AlVO₄ (F4̄3m, No. 216), Ge_Al, with 25% germanium
functional: B3PW91
calculated width of the largest electronic gap close to EF: 3.774 eV
calculated E_gap (HOMO-LUMO): 0.000 eV
cell spin magnetic moment: 1 Bohr magnetons
largest local magnetic moment (spin contribution): 0.267 Bohr magnetons

RhAl₃ (P6₃/mmc, No. 194)
functional: DFT-HSE06
average DOS within approximately ±0.2 eV of the Fermi level: 0.150 states/eV per atom

SrHfB₂C₂ (P3̄m1, No. 164), neutral V_Sr, 24-atom supercell
functional: DFT-r2SCAN
average DOS within approximately ±0.4 eV of the Fermi level: 0.227 states/eV per atom

AgFe₂GaTe₄ (I4̄2m, No. 121)
functional: DFT-HSE06
calculated width of the largest electronic gap close to EF: 2.065 eV
calculated E_gap (HOMO-LUMO): 2.065 eV
largest local magnetic moment (spin contribution): 3.595 Bohr magnetons

BaPtZn (P63/mmc)
functional: DFT-PBEsol
average DOS within approximately ±0.4 eV of the Fermi level: 0.437 states/eV per atom

Co₃Si (1 0 1) surface (I4/mcm, No. 140), film thickness 8.0 Å
functional: DFT-HSE06
remark: doubtful
E_vac − EF: 4.94 eV

ordered In₀.₂₅Ga₀.₇₅Se₀.₈₇₅S₀.₁₂₅ (Cm, No. 8)
functional: PBEsol+D3(BJ)
average electron effective mass: 0.12 m0

La2Zn2In (P4/mbm)
functional: r2SCAN+SOC
enthalpy of formation: -0.48 eV atom⁻¹

alpha-As₂Se₃
functional: MVS
calculated width of the largest electronic gap close to EF: 1.905 eV
calculated E_gap (HOMO-LUMO): 1.905 eV
expt.: band gap 1.8 eV

Sc5O2 (P-1), Mo substituting for Sc (site 3 of 3), 1 in 20
functional: BLYP
remark: doubtful: it includes the strain energy of another functional's geometry
energy of substitution: 1.47 eV

Sc₂NS (P6₃/mmc, No. 194), neutral V_N, vs. pure elements, 32 atoms/cell
functional: PET-OMat-S (machine-learned potential)
E_f: 4.49 eV

TiMnPtAl (F-43m), Co substituting for Pt, 1 in 8
functional: PBEsol+DMFT
maximum long-time d-shell magnetic moment in the paramagnetic phase: 2.268 Bohr magnetons
largest equal-time local magnetic moment of any d shell: 2.732 Bohr magnetons

U4ReOsAl6 (P-3m1)
functional: DFT-PBEsol
average DOS within approximately ±0.4 eV of the Fermi level: 1.622 states/eV per atom
electron spin polarization in an energy window around EF: 41.01 %
highest Γ-point phonon frequency of the simulation cell: 483.7 1/cm
largest local magnetic moment (spin contribution): 1.814 Bohr magnetons

Bi2Se3 (P21/m), (100) surface, 21.7 Å film
functional: mBEEF
CBM depth below vacuum: 4.63 eV

PbCd2SeTe2 (Cm), (010) surface, 9.0 Å film
functional: DFT-HSE06
average nearest-neighbor distance: 2.753 Å
slab thickness between the outermost nuclei: 7.236 Å
shortest interatomic distance d_min: 2.597 Å

FeCo5B2 (P21)
functional: DFT-r2SCAN
average DOS within approximately ±0.4 eV of the Fermi level: 0.717 states/eV per atom
electron spin polarization in an energy window around EF: -60.04 %
largest local magnetic moment (spin contribution): 2.622 Bohr magnetons
ΔE_mix vs. Pnma Fe₃B and Pnma Co₃B: -6.083 meV atom⁻¹